Computed values

- TaVN2 [P-6m2]: DFT-PBE formation energy per atom -1.35 eV atom⁻¹
- WTaGe2Si2 [P4mm]: DFT-PBEsol theoretical density 10.73 g/cm^3, ⟨d$_{NN}$⟩ 2.660 Å, unit-cell parameter a 3.278 Å, unit-cell edge length c 8.153 Å, mean bond length between the Ta site and its 10 nearest neighbours 2.705 Å